Simulation summary

Task: estimate the HSE06 result for cubic Tl2SiF6.
Answer: V/N 18 Å^3/atom

Task: estimate the r2SCAN result for TeS in P3221.
Answer: V/N 31 Å^3/atom

Q: What does vdW-DF3-opt2 give for LiHCO2·H2O in Amm2?
A: The ΔE_f is -1.3 eV/atom.

Task: estimate the HSE06 result for Cs2TlBiF6 in Fm-3m, cubic.
Answer: net spin moment 0.0 μ_B/atom

Task: estimate the r2SCAN result for Ba3Al2Si2 in Immm, orthorhombic.
Answer: ρ(300 K) 88 micro-ohm cm

Task: estimate the r²SCAN+rVV10 result for CsPt2S3 in R-3m, rhombohedral.
Answer: V/N 25 Å^3/atom

Q: What does r²SCAN+rVV10 give for Cs3BAs2 in Immm, orthorhombic?
A: The V/N is 39 Å^3/atom.

Task: estimate the PBEsol result for Th3CdN in Pm-3m, cubic.
Answer: net spin moment 0.0 μ_B/atom